[HSE06] Ba2SbSnP (P21/m), (010) surface, 9.2 Å film: calculated band gap = 1.34 eV
[MS-PBEl] Sn3Ti2SSe9 (P1), neutral S antisite on the Se site (SSe) (site 8 of 9), 30-atom cell, from the pure elements (remark: doubtful: it includes the strain energy of another functional's geometry): defect formation energy = -0.17 eV
[MACE-MPA-0 (machine-learned potential)] NiCoW2 (C2/m): volume = 13.6 Å³ per atom
[HSE06] Sn2Pt9Sb (P4/mmm), neutral N interstitial (N_i), 24-atom cell, from the pure elements (remark: doubtful: it includes the strain energy of another functional's geometry): defect formation energy = 4.49 eV